Calculated properties

At the HSE06 + spin-orbit coupling level, electron transport in Hf3Ir5B2 in P4/mbm, no. 127 shows a peak thermoelectric power factor per relaxation time at 600 K of 0.079 ×10¹⁰ W/(m K² s) and a peak thermoelectric power factor per relaxation time at 900 K of 0.40 ×10¹⁰ W/(m K² s).
At the r²SCAN level, the 193Ir Mössbauer spectrum of Tc2Ru5Ir in Amm2, no. 38 shows an Ir quadrupole splitting of -0.75 mm/s, an Ir-site Vzz of -4.86 ×10²¹ V/m² and an asymmetry parameter η of the Ir EFG tensor of 0.16.
At the r2SCAN + spin-orbit coupling level, electron transport in orthorhombic MoGe2 (remark: The undoped crystal's own electrons and holes change the coefficient by 10 μV/K or more up to 10²⁰ per cm³ at 300 K, up to 10²⁰ at 600 K and up to 10²¹ at 900 K, and the second set's often at heavier doping and lower temperature too. Those values, of which some even have their sign reversed, hang on the overlap, and on giving electrons and holes the same relaxation time) shows a Seebeck coefficient α for a doping density of 1e+18/cm³ at 900 K of -7 μV K⁻¹.
According to r2SCAN+rVV10, tetragonal NbP(001) with a cubic FeCo(110) overlayer (remark: the work of separation and contact potential missed their lab checks) has a work of separation per unit area of 3.20 J/m2 and an interfacial contact potential of 0.47 eV.
According to r²SCAN, alpha-quartz BeF2 in P3121, no. 152 (remark: signs depend on the cell's orientation) has a r11^ion of -0.01 pm/V and a r41^ion of 0.02 pm/V.
At the r2SCAN + spin-orbit coupling level, LiBaVF6 in C2, no. 5 shows a magnetic anisotropy constant K of 0.016 MJ/m³ and a magneto-crystalline anisotropy energy E_MCA of 0.013 meV per magnetic atom.
At the r2SCAN + spin-orbit coupling level, Sr10CuRu4O20 in I4/m, no. 87 shows a magnetic anisotropy constant K of 1.33 MJ/m³ and a magneto-crystalline anisotropy energy E_MCA of 0.80 meV per magnetic atom.
According to r²SCAN, MnIrO6 in C2, no. 5 has a ⟨μ_spin(Mn)⟩ including induced moments of 2.37 Bohr magnetons and a ⟨μ_spin(Ir)⟩ including induced moments of 0.81 Bohr magnetons.